the reaction BHBr* → BH* + Br* on Mo(110) | harmonic transition-state theory on RPBE//rev-vdW-DF2 | log10 of the rate constant of the forward reaction in s⁻¹ at 200 °C: 10.3 | log10 of the rate constant of the forward reaction in s⁻¹ at 300 °C: 10.7 | log10 of the rate constant of the forward reaction in s⁻¹ at 400 °C: 10.9 | common logarithm of the rate constant of the back reaction in s⁻¹ per site, at 300 °C and unit coverages: 4.0
reaction SiCl3* → SiCl2* + Cl* on Si-terminated ZrSi2(021) (axes c < a < b) | harmonic transition-state theory on RPBE//rev-vdW-DF2 (remark: the barrier may be too low, as DFT didn't follow the whole path) | log10 of the rate constant of the forward reaction in s⁻¹ at 200 °C: 7.1 | log10 of the rate constant of the forward reaction in s⁻¹ at 300 °C: 8.0 | log10 of the rate constant of the forward reaction in s⁻¹ at 400 °C: 8.6 | common logarithm of the rate constant of the back reaction in s⁻¹ per site, at 300 °C and unit coverages: 2.5
reaction cymene* + O* → cyclo[C(CH(CH2)(CH3))CHCHC(CH3)CHCH]* + OH* on Ru(10-15), cymene: p-cymene | harmonic transition-state theory on RPBE//rev-vdW-DF2 | log₁₀(k_1/s⁻¹), forward step, per site with θ = 1 for each adsorbed reactant, T = 200 °C: -4.6 | log₁₀(k_1/s⁻¹), forward step, per site with θ = 1 for each adsorbed reactant, T = 300 °C: -1.6 | log₁₀(k_1/s⁻¹), forward step, per site with θ = 1 for each adsorbed reactant, T = 400 °C: 0.6 | common logarithm of the rate constant of the back reaction in s⁻¹ per site, at 300 °C and unit coverages: -2.8
reaction Ti(N(CH3)2)3(Cp)* → Ti(CH3NCH2)(N(CH3)2)2(Cp)* + H* on Si-terminated C54-TiSi2(111) | harmonic transition-state theory on optB88-vdW//rev-vdW-DF2 (remark: the same calculation in rev-vdW-DF2 missed its lab check on barriers; the barrier may be too low, as DFT didn't follow the whole path) | log10 of the rate constant of the forward reaction in s⁻¹ at 200 °C: 2.0 | log10 of the rate constant of the forward reaction in s⁻¹ at 300 °C: 3.9 | log10 of the rate constant of the forward reaction in s⁻¹ at 400 °C: 5.2 | common logarithm of the rate constant of the back reaction in s⁻¹ per site, at 300 °C and unit coverages: 5.3 | log10 of the reactive uptake coefficient per gas-surface collision at T = 300 °C: -5.2
N2H4* → NH2NH* + H* on Rh(111) already carrying 7.9 × 10¹⁴ NH/cm², 1.01 nm² surface supercell | harmonic transition-state theory on rev-vdW-DF2 (remark: this method missed its lab check on clean surfaces' barriers; the layer rearranges into a higher form than its reference, and a lower one may exist) | log10 of the rate constant of the forward reaction in s⁻¹ at 200 °C: 2.3 | log10 of the rate constant of the forward reaction in s⁻¹ at 300 °C: 4.2 | log10 of the rate constant of the forward reaction in s⁻¹ at 400 °C: 5.6 | common logarithm of the rate constant of the back reaction in s⁻¹ per site, at 300 °C and unit coverages: 10.1 | decadic logarithm of the reactive sticking coefficient at 300 °C in the absence of blocking by the layer: -8.4
reaction ring-C6* → chain-C6* on Ru/Si-terminated CsCl-type RuSi(110), chain-C6: a chain of bare carbon atoms, ring-C6: a ring of bare carbon atoms | harmonic transition-state theory on RPBE//rev-vdW-DF2 (remark: the surface itself rearranges) | log10 of the rate constant of the forward reaction in s⁻¹ at 200 °C: -2.0 | log10 of the rate constant of the forward reaction in s⁻¹ at 300 °C: 0.8 | log10 of the rate constant of the forward reaction in s⁻¹ at 400 °C: 2.7
the reaction CH3C* + O* → CH2C* + OH* on Cu(111) | harmonic transition-state theory on rev-vdW-DF2 (remark: this method missed its lab check on barriers) | log₁₀(k_1/s⁻¹), forward step, per site with θ = 1 for each adsorbed reactant, T = 200 °C: 5.0 | log₁₀(k_1/s⁻¹), forward step, per site with θ = 1 for each adsorbed reactant, T = 300 °C: 6.3 | log₁₀(k_1/s⁻¹), forward step, per site with θ = 1 for each adsorbed reactant, T = 400 °C: 7.2 | common logarithm of the rate constant of the back reaction in s⁻¹ per site, at 300 °C and unit coverages: 3.3
the reaction CH3NH2* → CH2NH2* + H* on Sc/Si-terminated ScSi(010) (axes c < a < b) | harmonic transition-state theory on RPBE//rev-vdW-DF2 (remark: the program warned about an electronic state) | log10 of the rate constant of the forward reaction in s⁻¹ at 200 °C: -1.3 | log10 of the rate constant of the forward reaction in s⁻¹ at 300 °C: 1.0 | log10 of the rate constant of the forward reaction in s⁻¹ at 400 °C: 2.6
the reaction CH2C(CH2)NH* → CH2C(CH2)N* + H* on Ni-terminated δ-Ni2Si(100) (axes b < a < c) | harmonic transition-state theory on rev-vdW-DF2 (remark: this method missed its lab check on barriers) | log10 of the rate constant of the forward reaction in s⁻¹ at 200 °C: 3.0 | log10 of the rate constant of the forward reaction in s⁻¹ at 300 °C: 4.7 | log10 of the rate constant of the forward reaction in s⁻¹ at 400 °C: 5.9 | common logarithm of the rate constant of the back reaction in s⁻¹ per site, at 300 °C and unit coverages: 5.2
reaction Hf(cyclo[CCHCHCHCH])* → Hf* + cyclo[CCHCHCHCH]* on Hf/N-terminated HfN(100) | harmonic transition-state theory on rev-vdW-DF2 (remark: this method missed its lab check on barriers; the program warned about an electronic state; DFT didn't follow the whole path) | log10 of the rate constant of the forward reaction in s⁻¹ at 200 °C: -7.5 | log10 of the rate constant of the forward reaction in s⁻¹ at 300 °C: -4.0 | log10 of the rate constant of the forward reaction in s⁻¹ at 400 °C: -1.5 | common logarithm of the rate constant of the back reaction in s⁻¹ per site, at 300 °C and unit coverages: 8.5
reaction Si2* → 2 Si* on Si-terminated MnP-type RhSi(011) (axes b < a < c) | harmonic transition-state theory on r2SCAN+rVV10//rev-vdW-DF2 (remark: the same calculation in rev-vdW-DF2 missed its lab check on barriers) | log10 of the rate constant of the forward reaction in s⁻¹ at 200 °C: 11.5 | log10 of the rate constant of the forward reaction in s⁻¹ at 300 °C: 11.7 | log10 of the rate constant of the forward reaction in s⁻¹ at 400 °C: 11.8 | common logarithm of the rate constant of the back reaction in s⁻¹ per site, at 300 °C and unit coverages: 7.4
the reaction CHCCHCHCHC* → CHCCH* + CHCHC* on Si-terminated IrSi(011) (axes b < a < c) | harmonic transition-state theory on RPBE//rev-vdW-DF2 | log10 of the rate constant of the forward reaction in s⁻¹ at 200 °C: -2.6 | log10 of the rate constant of the forward reaction in s⁻¹ at 300 °C: 0.1 | log10 of the rate constant of the forward reaction in s⁻¹ at 400 °C: 2.1 | common logarithm of the rate constant of the back reaction in s⁻¹ per site, at 300 °C and unit coverages: 2.7
the reaction CH3NCH* → CH3N* + CH* on W(110) | harmonic transition-state theory on rev-vdW-DF2 (remark: this method missed its lab check on barriers) | log10 of the rate constant of the forward reaction in s⁻¹ at 200 °C: 7.1 | log10 of the rate constant of the forward reaction in s⁻¹ at 300 °C: 8.2 | log10 of the rate constant of the forward reaction in s⁻¹ at 400 °C: 8.9 | common logarithm of the rate constant of the back reaction in s⁻¹ per site, at 300 °C and unit coverages: -3.7
elementary step TiCl4* → TiCl3* + Cl* on the Si-terminated (210) surface of TiSi (cell with b < c < a) | harmonic transition-state theory on RPBE//rev-vdW-DF2 | log10 of the rate constant of the forward reaction in s⁻¹ at 200 °C: 9.4 | log10 of the rate constant of the forward reaction in s⁻¹ at 300 °C: 10.0 | log10 of the rate constant of the forward reaction in s⁻¹ at 400 °C: 10.4 | common logarithm of the rate constant of the back reaction in s⁻¹ per site, at 300 °C and unit coverages: 7.0 | log10 of the reactive uptake coefficient per gas-surface collision at T = 300 °C: -1.1
the reaction Al(CH3CH(CH3)O)I* → Al(CH3CH(CH3)O)* + I* on Al-terminated Al3Ti(110) | harmonic transition-state theory on r2SCAN+rVV10//rev-vdW-DF2 (remark: the same calculation in rev-vdW-DF2 missed its lab check on barriers) | log10 of the rate constant of the forward reaction in s⁻¹ at 200 °C: 5.3 | log10 of the rate constant of the forward reaction in s⁻¹ at 300 °C: 6.7 | log10 of the rate constant of the forward reaction in s⁻¹ at 400 °C: 7.7 | common logarithm of the rate constant of the back reaction in s⁻¹ per site, at 300 °C and unit coverages: 12.5
dissociation of adsorbed NH2 into adsorbed NH and an adsorbed H atom on Al-terminated γ-TiAl(110) | harmonic transition-state theory on RPBE//rev-vdW-DF2 | log10 of the rate constant of the forward reaction in s⁻¹ at 200 °C: 2.9 | log10 of the rate constant of the forward reaction in s⁻¹ at 300 °C: 4.7 | log10 of the rate constant of the forward reaction in s⁻¹ at 400 °C: 5.9 | common logarithm of the rate constant of the back reaction in s⁻¹ per site, at 300 °C and unit coverages: 0.8
SiI2OCH(CH2N(CH3)2)(CH3)_ad → dmap_ad + SiI2_ad at the (111) surface of NiSi2 (Si-terminated), dmap: 1-dimethylamino-2-propoxide | harmonic transition-state theory on RPBE//rev-vdW-DF2 (remark: the saddle has no imaginary mode on a rigid slab; a reactant or product has no intact minimum) | log10 of the rate constant of the forward reaction in s⁻¹ at 200 °C: 5.3 | log10 of the rate constant of the forward reaction in s⁻¹ at 300 °C: 6.6 | log10 of the rate constant of the forward reaction in s⁻¹ at 400 °C: 7.5
the reaction CH3N(CH)CH2* → CH3N(CH)CH* + H* on Al/Rh-terminated RhAl(110) | harmonic transition-state theory on optB88-vdW//rev-vdW-DF2 (remark: the same calculation in rev-vdW-DF2 missed its lab check on barriers) | log10 of the rate constant of the forward reaction in s⁻¹ at 200 °C: 5.3 | log10 of the rate constant of the forward reaction in s⁻¹ at 300 °C: 6.6 | log10 of the rate constant of the forward reaction in s⁻¹ at 400 °C: 7.5 | common logarithm of the rate constant of the back reaction in s⁻¹ per site, at 300 °C and unit coverages: 8.5
step Al(N(CH3)2)(CH3)* → Al(CH3)* + N(CH3)2* on the Al/Sc-terminated Al3Sc(111) surface | harmonic transition-state theory on r2SCAN+rVV10//rev-vdW-DF2 (remark: the same calculation in rev-vdW-DF2 missed its lab check on barriers; the saddle has no imaginary mode on a rigid slab) | log10 of the rate constant of the forward reaction in s⁻¹ at 200 °C: 5.8 | log10 of the rate constant of the forward reaction in s⁻¹ at 300 °C: 7.1 | log10 of the rate constant of the forward reaction in s⁻¹ at 400 °C: 8.1 | common logarithm of the rate constant of the back reaction in s⁻¹ per site, at 300 °C and unit coverages: 9.4
splitting of CHNH2* into NH2* and CH* on the tetragonal MoSi2(112) surface with silicon as the outermost layer | harmonic transition-state theory on r2SCAN+rVV10//rev-vdW-DF2 (remark: the same calculation in rev-vdW-DF2 missed its lab check on barriers; the surface itself rearranges) | log10 of the rate constant of the forward reaction in s⁻¹ at 200 °C: 6.9 | log10 of the rate constant of the forward reaction in s⁻¹ at 300 °C: 7.9 | log10 of the rate constant of the forward reaction in s⁻¹ at 400 °C: 8.6 | common logarithm of the rate constant of the back reaction in s⁻¹ per site, at 300 °C and unit coverages: -7.2
dissociation of adsorbed SiClF into adsorbed SiF and Cl on the Co/Si-terminated CoSi(100) surface | harmonic transition-state theory on rev-vdW-DF2 (remark: this method missed its lab check on barriers; the saddle has no imaginary mode on a rigid slab) | log10 of the rate constant of the forward reaction in s⁻¹ at 200 °C: 9.1 | log10 of the rate constant of the forward reaction in s⁻¹ at 300 °C: 9.7 | log10 of the rate constant of the forward reaction in s⁻¹ at 400 °C: 10.2 | common logarithm of the rate constant of the back reaction in s⁻¹ per site, at 300 °C and unit coverages: 11.0
splitting of the adsorbed amidinate complex Al(N(CH3)2)(Me-amd) into Al(Me-amd) and N(CH3)2 adsorbates on NiAl(110) terminated by aluminum and nickel, Me-amd: N,N'-dimethylacetamidinate | harmonic transition-state theory on rev-vdW-DF2 (remark: this method missed its lab check on barriers) | log10 of the rate constant of the forward reaction in s⁻¹ at 200 °C: 2.5 | log10 of the rate constant of the forward reaction in s⁻¹ at 300 °C: 4.4 | log10 of the rate constant of the forward reaction in s⁻¹ at 400 °C: 5.8 | common logarithm of the rate constant of the back reaction in s⁻¹ per site, at 300 °C and unit coverages: 11.2
surface decomposition of SiClF2* to SiClF* + F* on the Si termination of tetragonal-phase WSi2(112) | harmonic transition-state theory on optB88-vdW//rev-vdW-DF2 (remark: the same calculation in rev-vdW-DF2 missed its lab check on barriers; the surface itself rearranges) | log10 of the rate constant of the forward reaction in s⁻¹ at 200 °C: 7.8 | log10 of the rate constant of the forward reaction in s⁻¹ at 300 °C: 8.6 | log10 of the rate constant of the forward reaction in s⁻¹ at 400 °C: 9.1 | common logarithm of the rate constant of the back reaction in s⁻¹ per site, at 300 °C and unit coverages: 7.8
the reaction Ni(EtCp)2* → Ni(EtCp)* + (EtCp)* on Ni/Si-terminated NiSi(111) | harmonic transition-state theory on optB88-vdW//rev-vdW-DF2 (remark: the same calculation in rev-vdW-DF2 missed its lab check on barriers; only an estimate, as no saddle converged) | log10 of the rate constant of the forward reaction in s⁻¹ at 200 °C: 4.8 | log10 of the rate constant of the forward reaction in s⁻¹ at 300 °C: 6.1 | log10 of the rate constant of the forward reaction in s⁻¹ at 400 °C: 7.0 | common logarithm of the rate constant of the back reaction in s⁻¹ per site, at 300 °C and unit coverages: -17.4 | log10 of the reactive uptake coefficient per gas-surface collision at T = 300 °C: 0.0